* trigonal HfTe2(0001)/zinc-blende BeTe(111)A, lattice match 3: r2SCAN+rVV10 (remark: this method failed a lab check: work of separation) work of separation (WoS) 0.432 J m-2
* orthorhombic MoP2(111)/cubic ZnSe(110): r2SCAN+rVV10 (remark: this method failed a lab check: work of separation) work of separation (WoS) 0.911 J m-2
* TiO2(112) [I41/amd]/tetragonal AlInP2(112) [zincblende (110)]: r2SCAN+rVV10 work of separation (WoS) 0.849 J m-2, shortest film–substrate distance 1.74 Å, interfacial dipole -0.0448 eV
* cubic NaCl(100)/defect chalcopyrite ZnIn2Se4(001), lattice match 2: r2SCAN+rVV10 work of separation (WoS) 0.465 J m-2, shortest film–substrate distance 2.70 Å, interfacial dipole -1.16 eV
* body-centered tetragonal In(101)/orthorhombic CsPbBr3(010): r2SCAN+rVV10 (remark: this method failed a lab check: work of separation) work of separation (WoS) 0.397 J m-2
* cubic Rb2Se(110)/cubic Cu3TaS4(110): r2SCAN+rVV10 work of separation (WoS) 1.16 J m-2, shortest film–substrate distance 2.30 Å, interfacial dipole -1.15 eV
* cubic MgS(100)/cubic BeSe(100): r2SCAN+rVV10 work of separation (WoS) 0.994 J m-2, shortest film–substrate distance 2.10 Å, interfacial dipole -1.06 eV
* bcc W(100)/fcc Cu(100), lattice match 4: r2SCAN+rVV10 work of separation (WoS) 4.11 J m-2, shortest film–substrate distance 2.45 Å, Φ(film) − Φ(substrate) -0.473 eV